Computed values

crystal; system; theory; remark; initial-state gallium 1s core-electron binding energy minus its mean value in the film without defects [eV]; initial-state contribution to the Ga 1s binding energy shift, referenced to the same atom with no defect present [eV]
InGaZnO4 with an amorphous structure; "Ga atom (bonded to 4 O; 2.66 Å from the defect) at an O vacancy (charge +2; the missing O was bonded to 1 In, 2 Ga and 1 Zn; nearest metals In at 2.3 Å, Zn at 2.3 Å, Ga at 2.4 Å, Ga at 2.7 Å and Ga at 2.9 Å)"; r2SCAN; "not checked against measurements; a learned potential made the glass; includes a lasting rearrangement of the glass; without the cell's charged background, about 0.2 eV higher per unit of positive charge; with the core hole its sign may differ"; 0.13; 0.19